DFT results

Crystal, Space group, Case, Functional, Remark, Result, measured
InGeSb, P63mc, -, PBEsol, -, ΔHf 0.07 eV/atom, -
BaSr2Co3O6, C2, -, r²SCAN+rVV10, -, calculated band gap 0.16 eV, -
CsRb3Cu2Sn2, Pm, -0.5% biaxial strain in the (010) plane, HSE06, -, DOS near EF (about ±0.2 eV) 0.489 states/eV per atom, -
ordered Y2Sn0.5Ge0.5Se, "P2/m, monoclinic", -, PET-OMAD-S (machine-learned potential), -, mean atomic volume 25.1 Å³/atom, -
Zr6SnBi2, "P-62m, hexagonal", -, r²SCAN+SOC, -, calculated band gap 0.00 eV, -
rhombohedral lanthanum gallium oxide, -, "[0001], [1-100] shear strain component = +3.6%", HSE06+BSE, -, BSE refractive index at 589 nm 2.180, -
MnHg3Se4, "P-43m, cubic", "(111) biaxial strain, ε = +1%", MACE-MPA-0 (machine-learned potential), -, mean atomic volume 30.0 Å³/atom, -
BaMnOsO6, "P312, trigonal", "(0001) biaxial strain, ε = -4.5%", SevenNet-0 (machine-learned potential), -, total energy per atom referenced to zero strain 29.64 meV/atom; half-trace of the in-plane stress tensor (compression negative) -6.675 GPa, -
LuHfIn, "P4/nmm, tetragonal", -, SG4, -, ΔHf -0.23 eV/atom, -
C10H12Cl2CuN4O2, "P-1, triclinic", -, GAM, doubtful: it includes the strain energy of another functional's geometry, ΔHf -0.21 eV/atom, -
Co2Cu2In2BiSb, P1, P1 order with 67% unlike pairs, optPBE-vdW, -, calculated band gap 0.00 eV, -
NpPSe, P4/nmm, -, PBEsol+SOC, -, DOS near EF (about ±0.2 eV) 1.762 states/eV per atom; maximum site-projected spin moment 2.998 μ_B; maximum absolute site-resolved orbital moment m_orb 2.757 μ_B, -
AlB4N5, "I-4m2, tetragonal", -, GFN1-xTB (tight binding), -, Debye temperature from elastic constants 1402 K, -
Mo3AlC2, "P6_3/mmc, hexagonal", -, r2SCAN, -, ΔHf -0.08 eV/atom, -
Ti2N2O, "P-3m1, trigonal", -, r²SCAN+D3(BJ), -, ΔHf -2.00 eV/atom, -
SrSiVSbO8, "P3, trigonal", -, PBEsol, -, mean atomic volume 12.9 Å³/atom, -
epsilon-InSe, P-6m2, -, HSE06+D3(BJ), doubtful: it includes the strain energy of another functional's geometry, relative total energy (P63/mmc phase taken as zero) -1.59 meV/atom, -
Sc4BP2, I4/mmm, -, r2SCAN, -, crystal density 3.195 g/cc; ⟨dNN⟩ 2.355 Å; lattice parameter a 4.382 Å; c-axis lattice parameter 13.68 Å; P-site bond length averaged over the 9 nearest neighbours 2.967 Å, -
half-Heusler TiPtGe, -, "(110)-plane biaxial strain: +2.4%, cell clamped out of plane", B3PW91, -, calculated smallest direct gap 2.760 eV, -
Mo4AlGeC2, "P-6m2, hexagonal", "(10-10) biaxial strain, ε = +2.4%", optB88-vdW, -, DOS near EF (about ±0.2 eV) 0.614 states/eV per atom, -
Ag10Au2In3Bi, "Pmmm, orthorhombic", -, AM05, doubtful: it includes the strain energy of another functional's geometry, ΔHf -0.03 eV/atom, -
IrNi5, "Cmmm, orthorhombic", -, PBEsol+DMFT, -, largest persistent d-electron local moment in the paramagnet 0.218 μ_B; largest instantaneous d-shell magnetic moment 1.055 μ_B; quasiparticle mass enhancement 1/Z 1.663, -
15R-zinc(II) sulfide, "R3m, rhombohedral", "[1-100], [11-20] shear strain component = +2.25%", r²SCAN+rVV10, -, calculated band gap 2.67 eV, "unstrained ZnS (zinc blende, F-43m): band gap = 3.7 eV"
Nb4O5, "P4_2/nmc, tetragonal", "(110) biaxial strain, ε = -2.4%", PET-OMat-S (machine-learned potential), -, total energy per atom referenced to zero strain 15.62 meV/atom; half-trace of the in-plane stress tensor (compression negative) -8.553 GPa, -